Computed values

| Compound | System | Functional | Remark | O K-edge XAS peak cross-section (1st of 2 peaks) [Mb] | O K-edge absorption cross section at the 2nd of 2 peaks [Mb] |
|---|---|---|---|---|---|
| amorphous InGaZnO4 quenched at 270 K/ps | O atom (neighbours Ga at 1.84 Å (which has 4 O), Ga at 1.86 Å (4 O), In at 2.18 Å (5 O)), quenched sample no. 4, free of defects, convolved with a 1 eV broadening function, energies calibrated on the observed peak of ZnO | LAK with a full core hole on r2SCAN geometries | not checked against measurements; a learned potential made the glass | 0.98 | 1.09 |